product complex of the gas-phase reaction Hf(CH3)2Cp2 + SiH(NH2)3 → HfH(CH3)2Cp + Si(NH2)3(cyclo[CHCHCHCHCH]), singlet; second reactant: a molecular model of a hydride on nitride; surface modeled: silicon nitride by ωB97X-D3(BJ) -> hafnium–carbon distance for the bond that the reaction cleaves 4.27 Å, Mayer bond index of the Hf-C bond that the reaction cleaves 0.00, silicon–hydrogen distance for the bond that the reaction cleaves 2.70 Å, Mayer bond index of the Si-H bond that the reaction cleaves 0.07, r(Hf–H) for the bond made in the reaction 1.92 Å, Mayer bond order (MBO) of the Hf–H bond created during the reaction 0.92
transition state of the gas-phase reaction Hf(MeCp)2(CH3)2 + SiF(OH)(OSiH3)2 → Hf(OSiF(OSiH3)2)(MeCp)(CH3)2 + MeCpH, singlet path; second reactant: a molecular model of a silanol beside a fluoride; surface modeled: silica; MeCpH: 1-methylcyclopentadiene by ωB97X-D3(BJ) -> length of the Hf-C bond being cleaved 2.59 Å, Mayer bond order of the scissile hafnium–carbon bond 0.74, length of the H-O bond being cleaved 1.22 Å, Mayer bond order of the scissile hydrogen–oxygen bond 0.37, r(Hf–O) for the bond being formed 2.16 Å, Mayer bond order of the incipient Hf···O bond 0.47
the transition state of the gas-phase reaction Hf(CH3O)(MeCp)2(CH3) + cyclo[NHSiH2NHSiH2] → Hf(NHSiH2NHSiH2(cyclo[C(CH3)CHCHCHCH]))(CH3O)(MeCp)(CH3), singlet path; second reactant: a molecular model of a silazane ring of two Si; surface modeled: silicon nitride by ωB97X-D3(BJ) (remark: another of the model's groups binds in the highest saddle, which may lie too low) -> length of the Hf-C bond being cleaved 2.93 Å, Mayer bond order of the scissile hafnium–carbon bond 0.30, length of the Si-N bond being cleaved 1.90 Å, Mayer bond order of the scissile silicon–nitrogen bond 0.74, r(Hf–N) for the bond being formed 2.23 Å, Mayer bond order of the incipient Hf···N bond 0.53
transition state of the gas-phase ligand exchange Hf(N(CH3)2)3Cp + AlH3 → HfH(N(CH3)2)3 + AlH2Cp, singlet pathway, elementary step 1 of 2 by ωB97X-D3(BJ) -> hafnium–carbon distance for the bond that the reaction cleaves 2.52 Å, Mayer bond index of the Hf-C bond that the reaction cleaves 0.94, aluminum–hydrogen distance for the bond that the reaction cleaves 1.61 Å, Mayer bond index of the Al-H bond that the reaction cleaves 0.63, r(Hf–H) for the bond made in the reaction 2.15 Å, Mayer bond order (MBO) of the Hf–H bond created during the reaction 0.31